R-stacked bilayer MoS$_{2}$ sliding from the AbA BcB to the AbA CaC configuration, at +4% biaxial strain, sites lettered from the bottom, anions in capitals by rev-vdW-DF2 (remark: not checked against measurements) -> strained lattice constant a (fixed at the isolated layer's value at this strain) 3.290 Å, change in the electrostatic potential step (top vacuum minus bottom vacuum) 150.8 mV, 2D switchable OOP polarization (half the absolute change in dipole moment per area) 0.668 pC/m, monolayer C$_{11}$^2D 102.9 N/m, monolayer C$_{12}$^2D 25.0 N/m
2 QL α-In$_{2}$Se$_{3}$ film (octahedral sides in, tetrahedral sides out) sheared from AbBcA BaCcB to AbBcA CbAaC stacking order, under a vertical pressure of 0.5 GPa, sites lettered from the bottom, anions in capitals by rev-vdW-DF2 (remark: not checked against measurements; a layer's own planes slip at some shifts, so it may keep its form only by symmetry) -> lattice constant (fixed at the monolayer value) 4.057 Å, change in the electrostatic potential step (top vacuum minus bottom vacuum) -75.8 mV, 2D switchable OOP polarization (half the absolute change in dipole moment per area) 0.336 pC/m
5-layer stack of BN in Ab Ca Ac Ca Ab stacking, sites lettered from the bottom, anions in capitals by rev-vdW-DF2 (remark: not checked against measurements) -> lattice constant (fixed at the monolayer value) 2.509 Å, areal binding energy per interlayer interface 21.26 meV Å⁻², electrostatic potential offset between vacuum plateaus (top minus bottom) 0.0 mV, OOP 2D polarization (positive when pointing up) 0.000 pC/m
a 5-layer stack of WS2 in AbA CaC AbA BaB AbA stacking, sites lettered from the bottom, anions in capitals by r²SCAN+rVV10 -> lattice constant (fixed at the monolayer value) 3.173 Å
3-layer stack of InSe in AbbA BccB AbbA stacking, sites lettered from the bottom, anions in capitals by DFT (LDA) (remark: not checked against measurements) -> lattice constant (fixed at the monolayer value) 3.951 Å, electrostatic potential offset between vacuum plateaus (top minus bottom) 0.0 mV, OOP 2D polarization (positive when pointing up) 0.000 pC/m
bilayer H-MoTe$_{2}$ at 0° twist with one layer sliding from the AbA BcB to the AbA CaC configuration, at +1% biaxial strain, sites lettered from the bottom, anions in capitals by r²SCAN+rVV10 (remark: not checked against measurements) -> strained lattice constant a (fixed at the isolated layer's value at this strain) 3.572 Å, change in the electrostatic potential step (top vacuum minus bottom vacuum) 114.4 mV, 2D switchable OOP polarization (half the absolute change in dipole moment per area) 0.506 pC/m, binding energy per area between adjacent layers 20.87 meV Å⁻², interlayer sliding barrier 19.44 meV per unit cell, sliding barrier per area ΔE/A 1.760 meV Å⁻²
a 5-layer stack of WSe2 in AbA BcB CaC BcB CaC stacking, sites lettered from the bottom, anions in capitals by DFT (LDA) (remark: not checked against measurements) -> lattice constant (fixed at the monolayer value) 3.252 Å, electrostatic potential offset between vacuum plateaus (top minus bottom) -133.4 mV, OOP 2D polarization (positive when pointing up) -1.181 pC/m
an α-In2Se3-type monolayer of In2S3, at -4% biaxial strain, relaxed from a polar start, fourfold metal below and sixfold above by r²SCAN+rVV10 (remark: not checked against measurements; another form is lower than the polar one) -> cell parameter a 3.715 Å, thickness t between the top and bottom planes of atoms 6.57 Å, height of the middle anion above the metals' mean 0.352 Å, OOP 2D polarization (positive when pointing up) -14.97 pC/m, electrostatic potential offset of the upper vacuum from the lower vacuum -1.690 V, mean in-plane 2D stress (positive if tensile) -5.62 N/m
antiparallel ZrSe$_{2}$ homobilayer switching from AbC AcB to AbC BaC stacking by interlayer sliding, under a vertical pressure of 4 GPa, sites lettered from the bottom, anions in capitals by r²SCAN+rVV10 (remark: not checked against measurements) -> lattice constant (fixed at the monolayer value) 3.791 Å, change in the electrostatic potential step (top vacuum minus bottom vacuum) -158.6 mV, 2D switchable OOP polarization (half the absolute change in dipole moment per area) 0.702 pC/m, interlayer sliding barrier 37.03 meV per unit cell, sliding barrier per area ΔE/A 2.975 meV Å⁻², maximum interlayer shear stress 679 MPa
a stack of MoSe2, WSe2 and WSe2 (bottom to top) in AbA BcB CaC stacking, sites lettered from the bottom, anions in capitals, strained to a common lattice by optB86b-vdW (remark: not checked against measurements) -> cell parameter a 3.295 Å, areal binding energy per interlayer interface 24.74 meV Å⁻², electrostatic potential offset between vacuum plateaus (top minus bottom) -61.6 mV, OOP 2D polarization (positive when pointing up) -0.545 pC/m
monolayer Ga$_{2}$Se$_{3}$ in the α-In$_{2}$Se$_{3}$ structure, at -1% biaxial strain, relaxed from a polar start, fourfold metal below and sixfold above by r²SCAN+rVV10 (remark: not checked against measurements) -> cell parameter a 3.738 Å, thickness t between the top and bottom planes of atoms 6.32 Å, height of the middle anion above the metals' mean 0.357 Å, OOP 2D polarization (positive when pointing up) -11.62 pC/m, electrostatic potential offset of the upper vacuum from the lower vacuum -1.313 V, mean in-plane 2D stress (positive if tensile) -1.47 N/m
MoS$_{2}$/WS$_{2}$/MoS$_{2}$ sandwich structure in the AbA/BcB/CbC configuration (bottom/middle/top), sites lettered from the bottom, anions in capitals, strained to a common lattice by DFT (LDA) (remark: not checked against measurements) -> cell parameter a 3.124 Å, electrostatic potential offset between vacuum plateaus (top minus bottom) -80.1 mV, OOP 2D polarization (positive when pointing up) -0.709 pC/m